Computed values

r2SCAN+rVV10 run on SnGe4Se5 (Pnma) finished: volume = 24.4 Å³ per atom
DFT-r2SCAN run on Hf11Fe25Ge12 (P4/mmm, tetragonal) finished: volume = 13.0 Å³ per atom
DFT-r2SCAN run on Y3InC2 (Cmcm) finished: bulk modulus = 72 GPa
DFT-r2SCAN run on UTe7O24 (R-3, rhombohedral) finished: volume = 12.0 Å³ per atom
TASK run on SiP3H (R3, rhombohedral) finished: theoretical excess of the least direct gap over the band gap in TASK = 0.51 eV
r2SCAN+rVV10 run on LaIn14As (P4/mmm, tetragonal) finished: width of the hyperbolic range of photon energy = 0.00 eV, chroma C* = 1, lightness L* = 95, redness a* = -1, yellowness b* = 1, least plasma energy over polarisations = 1.91 eV
r2SCAN+rVV10 run on NF3 (nitrogen(III) fluoride) (P-3, trigonal), (10-11) face finished: ionization potential = 8.76 eV
DFT-r2SCAN run on Mg2SiO4 (dimagnesium silicate) (P-3m1, trigonal), (21-30) face finished: surface energy = 1.74 J/m²
r2SCAN+U run on Cu3WO6 (Pa-3) finished: largest atomic moment = 0.68 μB, magnetisation = 0.00 T, lead of parallel spins over the best other order = -15 meV per magnetic atom
optB86b-vdW run on BaPt3Zn2 (Cmcm, orthorhombic) finished: formation energy = -0.58 eV per atom
DFT-r2SCAN run on AuAlSi2As4 (I-4, tetragonal) finished: density = 5.44 g/cm³, energy above competing phases = 81 meV/atom, cohesive energy = 3.65 eV/atom
DFT-r2SCAN run on Li3CaSbO5 (21-1) (P-1, triclinic) finished: ionization potential = 5.43 eV
DFT-r2SCAN run on Hf2TlC (R-3m) finished: resistivity at 300 K of a square wire 8 nm wide in r2SCAN = 19.2 μΩ cm
PBEsol, for the best-conducting or the mean polarisation run on Ga6ON5 (P3m1, trigonal), wavelength: 555, thickness: 200 finished: photon energy at which transitions between bands give an ε2 of 1 for the best-conducting or the mean polarisation = 0.66 eV
DFT-r2SCAN run on ScTi2B2N2 (R-3m, rhombohedral), spin-orbit: if heavy finished: phonon-limited resistivity at 300 K along the best direction in r2SCAN, with any correction for spin-orbit coupling = 11.01 μΩ cm, ratio of the highest to the lowest resistivity by direction in r2SCAN, with any correction for spin-orbit coupling = 1.78, phonon-limited resistivity at 77 K by Ziman's formula = 0.44 μΩ cm, rise of the phonon-limited resistivity with temperature at 300 K in r2SCAN, with any correction for spin-orbit coupling = 0.510 % per K, Drude lifetime of the electrons at 300 K in r2SCAN, with any correction for spin-orbit coupling = 18.2 fs, plasma energy in r2SCAN, with any correction for spin-orbit coupling = 4.57 eV
DFT-r2SCAN run on Y5Ir2Bi (I4/mcm, tetragonal) finished: density = 8.29 g/cm³, energy above competing phases = 28 meV/atom, cohesive energy = 5.48 eV/atom, states at Fermi level = 0.87 per eV per atom